A Zn atom (bonded to 4 O; 3.09 Å from the defect) at interstitial H (charge +1; as a hydroxyl; nearest metals Ga at 2.4 Å, Zn at 2.4 Å, Zn at 2.5 Å, Ga at 2.6 Å and Zn at 2.7 Å) in amorphous Ga-Zn oxide (Ga:Zn = 1:5) was studied in DFT (r2SCAN) (remark: such values missed their lab check; a learned potential made the glass), where its quadrupole coupling C_Q of ⁶⁷Zn equals -28.8 MHz and its field-gradient asymmetry η equals 0.46.

Within DFT (r2SCAN), a Zn atom (bonded to 4 O; 2.35 Å from the defect) at interstitial H (charge +1; as a hydroxyl; nearest metals Zn at 2.3 Å, Zn at 2.4 Å, Zn at 2.5 Å, Zn at 2.6 Å and Zn at 3.1 Å) in non-crystalline In-Zn oxide of metal composition In:Zn = 1:5 (remark: such values missed their lab check; a learned potential made the glass) is found to have a quadrupole coupling C_Q of ⁶⁷Zn of 20.0 MHz and a field-gradient asymmetry η of 0.89.

A Zn atom (bonded to 5 O; 3.99 Å from the defect) at an O vacancy (charge +2; the missing O was bonded to 3 Zn; nearest metals Zn at 2.1 Å, Zn at 2.2 Å, Zn at 2.8 Å, Zn at 2.8 Å and Zn at 3.2 Å) in non-crystalline In-Zn oxide of metal composition In:Zn = 1:2 was studied in LAK on r²SCAN geometries (remark: such values missed their lab check; a learned potential made the glass), where its quadrupole coupling C_Q of ⁶⁷Zn equals 12.8 MHz.

Within DFT (r2SCAN), a Zn atom (bonded to 4 O; 2.61 Å from the defect) at interstitial H (charge -1; as a hydroxyl; nearest metals Zn at 2.5 Å, Zn at 2.6 Å, Zn at 2.7 Å, Zn at 2.7 Å and In at 2.9 Å) in non-crystalline In-Zn oxide of metal composition In:Zn = 1:3 (remark: such values missed their lab check; a learned potential made the glass; it may ionize in a larger cell; metals trap two of the electrons, and in HSE06 such forms are almost never as stable as charge +1; includes a lasting rearrangement of the glass) is found to have a quadrupole coupling C_Q of ⁶⁷Zn of 27.6 MHz and a field-gradient asymmetry η of 0.65.

Within HSE06 on r²SCAN geometries, a Zn atom (bonded to 4 O; 2.77 Å from the defect) at an O vacancy holding two H (charge 0; as two H on metals; the missing O was bonded to 4 Zn; nearest metals Zn at 1.8 Å, Zn at 2.1 Å, Zn at 2.4 Å, Zn at 2.8 Å and Ga at 3.4 Å) in non-crystalline In–Ga–Zn oxide with [In]:[Ga]:[Zn] = 1:3:6 (remark: such values missed their lab check; a learned potential made the glass) is found to have a quadrupole coupling C_Q of ⁶⁷Zn of 39.1 MHz.

A Zn atom (bonded to 4 O; 3.52 Å from the defect) at an O vacancy holding one H (charge +1; as H on metal; the missing O was bonded to 1 Ga and 2 Zn; nearest metals Ga at 1.7 Å, Zn at 2.0 Å, Zn at 2.1 Å, Ga at 3.0 Å and Zn at 3.4 Å) in amorphous Ga-Zn oxide (Ga:Zn = 1:2) was studied in DFT (r2SCAN) (remark: such values missed their lab check; a learned potential made the glass), where its quadrupole coupling C_Q of ⁶⁷Zn equals 22.2 MHz and its field-gradient asymmetry η equals 0.47.